With DFT (r2SCAN), we obtain for lanthanum tungsten nitride (LaWN3) in Amm2 an absorptive part of the interband relative permittivity at 0.5 eV of 2.1, an absorptive part of the interband relative permittivity at 0.75 eV of 4.5, an absorptive part of the interband relative permittivity at 1 eV of 5.4, an absorptive part of the interband relative permittivity at 1.25 eV of 4.6, an absorptive part of the interband relative permittivity at 1.5 eV of 3.7 and an absorptive part of the interband relative permittivity at 2 eV of 3.2.

Calculations on FrPtP in P21/c with r2SCAN+rVV10 yield an absorptive part of the interband relative permittivity at 0.5 eV of 19, an absorptive part of the interband relative permittivity at 0.75 eV of 15, an absorptive part of the interband relative permittivity at 1 eV of 12, an absorptive part of the interband relative permittivity at 1.25 eV of 14, an absorptive part of the interband relative permittivity at 1.5 eV of 12 and an absorptive part of the interband relative permittivity at 2 eV of 8.7.

Calculations on BaY2In3 in P4/mmm with DFT (r2SCAN) yield an absorptive part of the interband relative permittivity at 3 eV of 11 and an absorptive part of the interband relative permittivity at 5 eV of 5.5.

Calculations on BaPd2Sb in Pmmn with r2SCAN+rVV10 yield an absorptive part of the interband relative permittivity at 0.5 eV of 16, an absorptive part of the interband relative permittivity at 0.75 eV of 9.7, an absorptive part of the interband relative permittivity at 1 eV of 9.1, an absorptive part of the interband relative permittivity at 1.25 eV of 11, an absorptive part of the interband relative permittivity at 1.5 eV of 8.3 and an absorptive part of the interband relative permittivity at 2 eV of 12.

With DFT (r2SCAN), we obtain for LaPd4CuSn2 in R-3m an absorptive part of the interband relative permittivity at 0.5 eV of 50, an absorptive part of the interband relative permittivity at 0.75 eV of 43, an absorptive part of the interband relative permittivity at 1 eV of 37, an absorptive part of the interband relative permittivity at 1.25 eV of 24, an absorptive part of the interband relative permittivity at 1.5 eV of 12 and an absorptive part of the interband relative permittivity at 2 eV of 9.9.

With DFT (r2SCAN), we obtain for SrNiGe in Pnma an absorptive part of the interband relative permittivity at 3 eV of 6.8 and an absorptive part of the interband relative permittivity at 5 eV of 5.1.

Calculations on YCo6Sn6 in P6/mmm with DFT (r2SCAN) yield an absorptive part of the interband relative permittivity at 3 eV of 17 and an absorptive part of the interband relative permittivity at 5 eV of 12.

With DFT (r2SCAN), we obtain for Sr2Pt6BSb in R-3m an absorptive part of the interband relative permittivity at 0.5 eV of 48, an absorptive part of the interband relative permittivity at 0.75 eV of 46, an absorptive part of the interband relative permittivity at 1 eV of 43, an absorptive part of the interband relative permittivity at 1.25 eV of 37, an absorptive part of the interband relative permittivity at 1.5 eV of 30 and an absorptive part of the interband relative permittivity at 2 eV of 17.

Calculations on Ca3Pt2Sn7 in Cmmm with DFT (r2SCAN) yield an absorptive part of the interband relative permittivity at 3 eV of 16 and an absorptive part of the interband relative permittivity at 5 eV of 5.9.

Calculations on YMg2Au in Cmcm with DFT (r2SCAN) yield an absorptive part of the interband relative permittivity at 0.5 eV of 66, an absorptive part of the interband relative permittivity at 0.75 eV of 47, an absorptive part of the interband relative permittivity at 1 eV of 34, an absorptive part of the interband relative permittivity at 1.25 eV of 29, an absorptive part of the interband relative permittivity at 1.5 eV of 28 and an absorptive part of the interband relative permittivity at 2 eV of 19.

With DFT (r2SCAN), we obtain for Ba2Sr3Si7 in P-62m an absorptive part of the interband relative permittivity at 0.5 eV of 20, an absorptive part of the interband relative permittivity at 0.75 eV of 15, an absorptive part of the interband relative permittivity at 1 eV of 9.6, an absorptive part of the interband relative permittivity at 1.25 eV of 12, an absorptive part of the interband relative permittivity at 1.5 eV of 11 and an absorptive part of the interband relative permittivity at 2 eV of 8.8.

With DFT (r2SCAN), we obtain for Ti3TaSn2C2 in P3m1 an absorptive part of the interband relative permittivity at 0.5 eV of 38, an absorptive part of the interband relative permittivity at 0.75 eV of 44, an absorptive part of the interband relative permittivity at 1 eV of 33, an absorptive part of the interband relative permittivity at 1.25 eV of 21, an absorptive part of the interband relative permittivity at 1.5 eV of 17 and an absorptive part of the interband relative permittivity at 2 eV of 14.

Calculations on V5MnRu2 in I4/mmm with DFT (r2SCAN) yield an absorptive part of the interband relative permittivity at 3 eV of 31 and an absorptive part of the interband relative permittivity at 5 eV of 12.

With DFT (r2SCAN), we obtain for Sc2AgGa2 in P4/mbm an absorptive part of the interband relative permittivity at 3 eV of 9.6 and an absorptive part of the interband relative permittivity at 5 eV of 12.

Calculations on Sr2BiPdO6 in P21/c with DFT (r2SCAN) yield an absorptive part of the interband relative permittivity at 0.5 eV of 0.04, an absorptive part of the interband relative permittivity at 0.75 eV of 0.03, an absorptive part of the interband relative permittivity at 1 eV of 1.9, an absorptive part of the interband relative permittivity at 1.25 eV of 11, an absorptive part of the interband relative permittivity at 1.5 eV of 9.9 and an absorptive part of the interband relative permittivity at 2 eV of 5.1.

With DFT (r2SCAN), we obtain for Zr3PtAl3 in Cmcm an absorptive part of the interband relative permittivity at 0.5 eV of 52, an absorptive part of the interband relative permittivity at 0.75 eV of 41, an absorptive part of the interband relative permittivity at 1 eV of 32, an absorptive part of the interband relative permittivity at 1.25 eV of 25, an absorptive part of the interband relative permittivity at 1.5 eV of 23 and an absorptive part of the interband relative permittivity at 2 eV of 16.

Calculations on Mn3Ru4Ga in Pmmm with DFT (r2SCAN) yield an absorptive part of the interband relative permittivity at 0.5 eV of 74, an absorptive part of the interband relative permittivity at 0.75 eV of 81, an absorptive part of the interband relative permittivity at 1 eV of 53, an absorptive part of the interband relative permittivity at 1.25 eV of 39, an absorptive part of the interband relative permittivity at 1.5 eV of 31 and an absorptive part of the interband relative permittivity at 2 eV of 26.

With DFT (r2SCAN), we obtain for Sc2MgAl in Fm-3m an absorptive part of the interband relative permittivity at 3 eV of 11 and an absorptive part of the interband relative permittivity at 5 eV of 7.1.

With DFT (r2SCAN), we obtain for LaCu7Zn5 in Imm2 an absorptive part of the interband relative permittivity at 3 eV of 9.0 and an absorptive part of the interband relative permittivity at 5 eV of 6.3.

Calculations on Ca2Ni4GaGe3 in P-4m2 with DFT (r2SCAN) yield an absorptive part of the interband relative permittivity at 3 eV of 6.8 and an absorptive part of the interband relative permittivity at 5 eV of 7.4.

Calculations on SrCa2MgPd in P4/mmm with DFT (r2SCAN) yield an absorptive part of the interband relative permittivity at 3 eV of 3.4 and an absorptive part of the interband relative permittivity at 5 eV of 3.2.

Calculations on Y3NiHg2In3 in P-62m with DFT (r2SCAN) yield an absorptive part of the interband relative permittivity at 0.5 eV of 67, an absorptive part of the interband relative permittivity at 0.75 eV of 33, an absorptive part of the interband relative permittivity at 1 eV of 28, an absorptive part of the interband relative permittivity at 1.25 eV of 31, an absorptive part of the interband relative permittivity at 1.5 eV of 28 and an absorptive part of the interband relative permittivity at 2 eV of 14.

With DFT (r2SCAN), we obtain for CaPdAl in Pbcm an absorptive part of the interband relative permittivity at 3 eV of 6.4 and an absorptive part of the interband relative permittivity at 5 eV of 5.2.

With DFT (r2SCAN), we obtain for Ca2AuZn3Al4 in P-4m2 an absorptive part of the interband relative permittivity at 0.5 eV of 61, an absorptive part of the interband relative permittivity at 0.75 eV of 32, an absorptive part of the interband relative permittivity at 1 eV of 20, an absorptive part of the interband relative permittivity at 1.25 eV of 14, an absorptive part of the interband relative permittivity at 1.5 eV of 14 and an absorptive part of the interband relative permittivity at 2 eV of 18.

With DFT (r2SCAN), we obtain for Sc3NiIr2 in Cmmm an absorptive part of the interband relative permittivity at 3 eV of 7.7 and an absorptive part of the interband relative permittivity at 5 eV of 14.

Calculations on La2AlSn2 in C2/m with DFT (r2SCAN) yield an absorptive part of the interband relative permittivity at 3 eV of 15 and an absorptive part of the interband relative permittivity at 5 eV of 8.6.

Calculations on Hf6ZnAl2 in P-62m with DFT (r2SCAN) yield an absorptive part of the interband relative permittivity at 3 eV of 11 and an absorptive part of the interband relative permittivity at 5 eV of 8.1.

With DFT (r2SCAN), we obtain for SrPd2 in P63/mmc an absorptive part of the interband relative permittivity at 3 eV of 12 and an absorptive part of the interband relative permittivity at 5 eV of 5.3.

With DFT (r2SCAN), we obtain for Nb4MoRh in P2/m an absorptive part of the interband relative permittivity at 0.5 eV of 127, an absorptive part of the interband relative permittivity at 0.75 eV of 88, an absorptive part of the interband relative permittivity at 1 eV of 65, an absorptive part of the interband relative permittivity at 1.25 eV of 53, an absorptive part of the interband relative permittivity at 1.5 eV of 54 and an absorptive part of the interband relative permittivity at 2 eV of 32.

Calculations on CaHgSi in Cmcm with DFT (r2SCAN) yield an absorptive part of the interband relative permittivity at 0.5 eV of 16, an absorptive part of the interband relative permittivity at 0.75 eV of 16, an absorptive part of the interband relative permittivity at 1 eV of 13, an absorptive part of the interband relative permittivity at 1.25 eV of 13, an absorptive part of the interband relative permittivity at 1.5 eV of 13 and an absorptive part of the interband relative permittivity at 2 eV of 16.

Calculations on YMnCoB2 in I-4m2 with DFT (r2SCAN) yield an absorptive part of the interband relative permittivity at 3 eV of 13 and an absorptive part of the interband relative permittivity at 5 eV of 9.1.

Calculations on LaCuAu4Ga2 in R-3m with DFT (r2SCAN) yield an absorptive part of the interband relative permittivity at 3 eV of 9.1 and an absorptive part of the interband relative permittivity at 5 eV of 7.2.